Calculated properties

When an O atom (in a molecule with no bond to the surface; bonded to C and Si; one of 3 alike) of intact adsorbed Si(nPr)(OMe)3 on β-Si3N4 (0001) facet functionalized with NH2 at 6.0/nm² and NH at 6.0/nm² (surface coverage 0.67 nm⁻²) is calculated with r2SCAN on r2SCAN+rVV10 geometries, the atoms-in-molecules (AIM) charge on O in the ground state is -1.40 e, the Bader atomic charge q(O) in the core-hole final state, hole charge counted is -0.78 e, the ΔN_Bader of the adsorbate (core-hole state minus ground state, overestimates charge transfer) is 0.05 and the spread of the O 1s initial-state shifts across like atoms (highest minus lowest) is 0.12 eV.
When a surface O atom (bonded to 2 Al, and to Al of the adsorbate; level with the adsorbate-free surface's top heavy atom) beside intact adsorbed AlMe3 on bare a-Al2O3 (surface coverage 0.90 nm⁻²) is calculated with r2SCAN on r2SCAN+rVV10 geometries (remark: one small patch, and a learned potential made the glass; at best metastable, as a reacted form is lower), the atoms-in-molecules (AIM) charge on O in the ground state is -1.68 e and the Bader atomic charge q(O) in the core-hole final state, hole charge counted is -0.95 e.
We ran r2SCAN on r2SCAN+rVV10 geometries on a surface O atom (bonded to H and Ga, and to Ga of the adsorbate; 0.3 Å below the adsorbate-free surface's top heavy atom) beside the adsorbed product of the step O-GaMe2* + O3 → O-GaMe(OOOMe)* (earlier: GaMe3 binds at O-H and loses Me as CH4) on hydroxylated β-Ga2O3(010), with 5.8 terminal OH and 5.8 bridging OH per nm² (coverage 0.73 per nm²) (remark: the product may have lower forms) and found that its atoms-in-molecules (AIM) charge on O in the ground state is -1.32 e and its Bader atomic charge q(O) in the core-hole final state, hole charge counted is -0.82 e.
When an O atom (in OH; bonded to H, and to 2 Si of the surface) of reacted H2O2 (split into 2 × OH (on Si)) on Si0.5Ge0.5(100)-(2×1), with one Cl on each dimer atom (coverage 0.82 per nm²) is calculated with r2SCAN on r2SCAN+rVV10 geometries (remark: one random arrangement of the alloy; other products may be lower), the atoms-in-molecules (AIM) charge on O in the ground state is -1.54 e, the Bader atomic charge q(O) in the core-hole final state, hole charge counted is -0.96 e and the ΔN_Bader of the adsorbate (core-hole state minus ground state, overestimates charge transfer) is 0.27.
When a surface O atom (bonded to H and 2 Zn; donating an H bond to O; 0.1 Å above the adsorbate-free surface's top heavy atom) beside intact adsorbed H2O on hydroxylated wurtzite ZnO(0001), with 5.6 bridging OH per nm² (coverage 0.92 per nm²) is calculated with r2SCAN on r2SCAN+rVV10 geometries (remark: the slab has an unscreened polarization field; a bond of the surface opens), the atoms-in-molecules (AIM) charge on O in the ground state is -1.27 e and the Bader atomic charge q(O) in the core-hole final state, hole charge counted is -0.82 e.
We ran r2SCAN on r2SCAN+rVV10 geometries on an O atom (in C2CoNO3; bonded to C; O-C 1.14 Å) of reacted Co(CO)3(NO) (split into C2CoNO3 (on Ir) and CO (on Ir)) on clean (111) surface of iridium (surface coverage 0.98 nm⁻²) (remark: other products may be lower; a charge-transfer final state, so the main line may lie higher) and found that its Bader atomic charge q(O) in the core-hole final state, hole charge counted is -0.71 e and its ΔN_Bader of the adsorbate (core-hole state minus ground state, overestimates charge transfer) is 0.93.
We ran r2SCAN on r2SCAN+rVV10 geometries on an O atom (in C9H21O3Ti; bonded to C and Ti, and to Zr of the surface; one of 2 alike) of reacted Ti(OiPr)4 (split into C9H21O3Ti (on O and Zr) and C3H7O (on Zr)) on clean (-111) face of ZrO2 in the monoclinic phase (surface coverage 0.56 nm⁻²) (remark: other products may be lower) and found that its atoms-in-molecules (AIM) charge on O in the ground state is -1.20 e, its Bader atomic charge q(O) in the core-hole final state, hole charge counted is -0.73 e and its ΔN_Bader of the adsorbate (core-hole state minus ground state, overestimates charge transfer) is 0.25.
When a vacant oxygen site next to sulfur incorporated on the oxygen sublattice (Va_O–S_O) in monoclinic hafnium(IV) oxide (P21/c, No. 14) (charge -2, on the O site with 3 Hf at 2.04 to 2.14 Å, atom: O with 4 Hf at 2.02 to 2.37 Å and 1 S at 2.54 Å, 2.5 Å from the defect) is calculated with r2SCAN, the QTAIM atomic charge of O in the ground state is -1.33 e and the defect-induced change in the Bader charge on oxygen is 0.02 e.
We ran r2SCAN on nitrogen incorporated on the oxygen sublattice next to fluorine incorporated on the oxygen sublattice (N_O–F_O) in zircon (ZrSiO4) (q = 0) and found that its q_Bader(O) for one atom 3.3 Å from the defect center is -1.48 e, its q_Bader(Zr) for one atom 3.3 Å from the defect center is 2.69 e, its q_Bader(Zr) for one atom 3.4 Å from the defect center is 2.74 e, its mean QTAIM charge q(O) of 2 atoms 3.8 Å from the centre of the defect is -1.48 e, its mean QTAIM charge q(O) of 2 atoms 3.9 Å from the centre of the defect is -1.49 e and its q_Bader(O) for one atom 4.1 Å from the defect center is -1.49 e.
When a surface O atom (bonded to Mo of the adsorbate; accepting an H bond from O; 1.6 Å above the adsorbate-free surface's top heavy atom) beside reacted MoF6 (turned into F6MoO (with O from the slab, on Ga)) on GaN(0001) with its top Ga layer fully capped by OH and H2O in a 3:1 ratio (surface coverage 0.95 nm⁻²) is calculated with r2SCAN on r2SCAN+rVV10 geometries (remark: the slab has an unscreened polarization field; the surface is metastable, as it has a lower form; other products may be lower), the atoms-in-molecules (AIM) charge on O in the ground state is -0.74 e.
When an O atom (in C5HF6O2; bonded to C, and to 3 Ta of the surface; one of 2 alike) of reacted hexafluoroacetylacetone (enol) (split into C5HF6O2 (on Ta) and H (on Ta)) on bare θ-TaN(0001), ending in Ta (surface coverage 1.12 nm⁻²) is calculated with r2SCAN on r2SCAN+rVV10 geometries (remark: the surface is metastable, as it has a lower form; other products may be lower), the atoms-in-molecules (AIM) charge on O in the ground state is -1.18 e, the Bader atomic charge q(O) in the core-hole final state, hole charge counted is -0.75 e and the ΔN_Bader of the adsorbate (core-hole state minus ground state, overestimates charge transfer) is 0.62.
When an O atom (bonded to C and Zr; one of 4 alike) of intact adsorbed Zr(OiPr)4 on low-cristobalite SiO2 (101) facet terminated by single silanols at 4.9/nm² (surface coverage 0.61 nm⁻²) is calculated with r2SCAN on r2SCAN+rVV10 geometries (remark: at best metastable, as a reacted form is lower), the atoms-in-molecules (AIM) charge on O in the ground state is -1.23 e, the Bader atomic charge q(O) in the core-hole final state, hole charge counted is -0.72 e, the ΔN_Bader of the adsorbate (core-hole state minus ground state, overestimates charge transfer) is 0.07 and the spread of the O 1s initial-state shifts across like atoms (highest minus lowest) is 0.31 eV.
When vanadium incorporated on the lanthanum sublattice in A-lanthanum sesquioxide (q = +2) is calculated with r2SCAN, the mean QTAIM charge q(O) of 4 atoms 1.7 Å from the centre of the defect is -1.14 e, the mean QTAIM charge q(La) of 2 atoms 3.4 Å from the centre of the defect is 2.09 e, the q_Bader(La) for one atom 3.5 Å from the defect center is 2.09 e, the mean QTAIM charge q(O) of 3 atoms 3.6 Å from the centre of the defect is -1.40 e and the mean QTAIM charge q(La) of 5 atoms 4.0 Å from the centre of the defect is 2.11 e.
When titanium incorporated on the indium sublattice next to carbon incorporated on the oxygen sublattice (Ti_In–C_O) in bixbyite diindium trioxide (Ia-3, No. 206) (charge +1, on the In site with 6 O at 2.13 to 2.23 Å, atom: O with 1 C at 1.53 Å, 1 Ti at 2.03 Å and 2 In at 2.40 to 2.42 Å, 1.5 Å from the defect) is calculated with r2SCAN, the QTAIM atomic charge of O in the ground state is -1.15 e and the defect-induced change in the Bader charge on oxygen is 0.14 e.
When an interstitial hydrogen atom next to yttrium incorporated on the hafnium sublattice (H_i–Y_Hf) in hafnium zirconate (Pc, No. 7) (polar orthorhombic phase, alternating Hf/Zr (001) layers, charge state 0) is calculated with r2SCAN, the q_Bader(O) for one atom 2.9 Å from the defect center is -1.35 e, the q_Bader(Hf) for one atom 3.0 Å from the defect center is 2.65 e, the q_Bader(O) for one atom 3.1 Å from the defect center is -1.33 e, the q_Bader(O) for one atom 3.2 Å from the defect center is -1.35 e, the mean QTAIM charge q(O) of 2 atoms 3.4 Å from the centre of the defect is -1.35 e and the q_Bader(O) for one atom 3.5 Å from the defect center is -1.33 e.
When Ca on La's site next to interstitial H in rhombohedral LaAlO3 (R-3c) (charge 0, atom: O with 1 H at 0.99 Å, 2 Al at 1.95 to 2.05 Å and 3 La at 2.55 to 2.94 Å, 1.0 Å from the defect) is calculated with r2SCAN, the QTAIM atomic charge of O in the ground state is -1.50 e and the defect-induced change in the Bader charge on oxygen is 0.05 e.